Simulation summary

Crystal; Space group; Theory; Re(ε) at 633 nm; ε2 at 633 nm
tetragonal Ca2Rh3PtSb4; P-4m2, #115; r²SCAN; -3.7; 8.7
tetragonal Ba2MgSn7; P-4m2, #115; r²SCAN; 0.75; 26
orthorhombic CaCu2Zn10; Fmmm, #69; r²SCAN; -16; 22
hexagonal MnNi3Ge2; P63/mmc, #194; r²SCAN; -5.3; 18
tetragonal Pd9SnSb2; P4/mmm, #123; r²SCAN; -8.2; 35
cubic La4PtGa12; Im-3m, #229; r²SCAN; -9.0; 33
AuTi3N2; P63/mmc; r²SCAN; -3.6; 20
monoclinic LaAsO; P21/m, #11; r²SCAN; 5.4; 1.3
monoclinic Y6CuS5; C2/m, #12; r²SCAN; -5.7; 9.5
tetragonal TbCo9Si4; I4/mcm, #140; r²SCAN; -3.6; 19
monoclinic Y6Pt2Te3Se; C2/m, #12; r2SCAN+rVV10; 6.9; 4.0
orthorhombic MnCo3; Immm, #71; r²SCAN; 0.23; 22